Computed values

According to LAK ΔSCF on r2SCAN geometries, an O atom (neighbours In at 2.02 Å (which has 5 O), In at 2.08 Å (5 O), In at 2.12 Å (6 O)) in In-Ga-Zn oxide (amorphous, 10:1:1 metal atomic ratio) (undefected host, quenched structure no. 7) (remark: not checked against measurements; a learned potential made the glass) has an EB(O 1s) − ⟨EB(O 1s, defect-free film)⟩ of -0.61 eV.